second transition state of Si-Ge bond rupture in the wet etching of SiGe by aqueous OH⁻ (cluster model Si(GeH3)(OH)2-GeH3), 4 further explicit waters, etchant at 1 mol/L, associative path; at this point: Si-Ge breaks by ωB97M-V/SMD//B3LYP-D4 -> Si-Ge Wiberg bond order (bond to the leaving group) 0.46, intrinsic atomic orbital charge on the central Si 1.39 e, intrinsic atomic orbital charge on the leaving Ge -0.20 e
third transition state in the aqueous cleavage of the Si-Ge bond of SiH2-Ge on an edge of a ten-atom cage cut from silicon and capped with H, as on a (100) face, with Si elsewhere (a cluster model of SiGe) by HF2⁻, 3 further explicit waters, etchant at 1 mol/L, associative path; at this point: H transfer by ωB97M-V/SMD//B3LYP-D4 -> Si-Ge Wiberg bond order (bond to the leaving group) 0.05, intrinsic atomic orbital charge on the central Si 0.89 e, intrinsic atomic orbital charge on the leaving Ge -0.23 e
first-formed intermediate in the aqueous reaction of OH⁻ with the SiGe model cluster Si(GeH3)(OH)2-GeH3 that breaks the silicon–germanium bond, no further explicit waters, etchant at 1 mol/L, associative path; at this point: adduct by ωB97M-V/SMD//B3LYP-D4 -> Si-Ge Wiberg bond order (bond to the leaving group) 0.60, intrinsic atomic orbital charge on the central Si 1.38 e, intrinsic atomic orbital charge on the leaving Ge -0.10 e
second transition state in the aqueous oxidation of the Si-Ge bond of Si(GeH3)3-GeH3 (a cluster model of SiGe) by H2O2 with NH3, 3 further explicit waters, etchant at 1 mol/L, its parts already together, multistep oxidation; at this point: Ge-O forms, Si-Ge breaks and O-O breaks by ωB97M-V/SMD//B3LYP-D4 -> Si-Ge Wiberg bond order (bond to the leaving group) 0.72, intrinsic atomic orbital charge on the central Si 0.39 e, intrinsic atomic orbital charge on the leaving Ge 0.22 e
second transition state of Si-Ge bond rupture in the wet etching of SiGe by aqueous OH⁻ (cluster model Si(OH)F2-GeH3), 3 further explicit waters, etchant at 1 mol/L, associative path; at this point: Si-Ge breaks by ωB97M-V/SMD//B3LYP-D4 -> Si-Ge Wiberg bond order (bond to the leaving group) 0.26, intrinsic atomic orbital charge on the central Si 1.95 e, intrinsic atomic orbital charge on the leaving Ge -0.33 e
TS1 for H3O⁺ acid hydrolysis of the Si-Ge bond in SiH(OH)2-GeH3, a SiGe cluster model, in water, 3 further explicit waters, etchant at 1 mol/L, direct path with no adduct; at this point: Si-O forms, Si-Ge breaks and H transfer by ωB97M-V/SMD//B3LYP-D4 -> Si-Ge Wiberg bond order (bond to the leaving group) 0.28, intrinsic atomic orbital charge on the central Si 1.60 e, intrinsic atomic orbital charge on the leaving Ge -0.33 e, Si-O Wiberg bond order (forming bond) 0.62
transition state 2 for aqueous-phase rupture of the Si–Ge bond by H₂O in a Si(OH)2F-GeH3 cluster representing SiGe, 3 further explicit waters, in pure water, associative path; at this point: Si-Ge breaks by ωB97M-V/SMD//B3LYP-D4 -> Si-Ge Wiberg bond order (bond to the leaving group) 0.25, intrinsic atomic orbital charge on the central Si 1.91 e, intrinsic atomic orbital charge on the leaving Ge -0.35 e
transition state for acid hydrolysis of the Si-Ge bond of Si(GeH3)3-GeH3 (a SiGe cluster model) by H3O⁺ in water, 3 further explicit waters, etchant at 1 mol/L, direct path with no adduct; at this point: Si-O forms, Si-Ge breaks and 2 H transfers by ωB97M-V/SMD//B3LYP-D4 -> Si-Ge Wiberg bond order (bond to the leaving group) 0.12, intrinsic atomic orbital charge on the central Si 0.45 e, intrinsic atomic orbital charge on the leaving Ge -0.30 e, Si-O Wiberg bond order (forming bond) 0.53
the first intermediate in the aqueous cleavage of the Si-Ge bond of SiH2-Ge on an edge of a ten-atom cage cut from silicon and capped with H, as on a (100) face, with Si elsewhere (a cluster model of SiGe) by HF2⁻, 3 further explicit waters, etchant at 1 mol/L, associative path; at this point: adduct by ωB97M-V/SMD//B3LYP-D4 -> Si-Ge Wiberg bond order (bond to the leaving group) 0.73, intrinsic atomic orbital charge on the central Si 0.58 e, intrinsic atomic orbital charge on the leaving Ge -0.23 e, Si-F Wiberg bond order (new bond) 0.29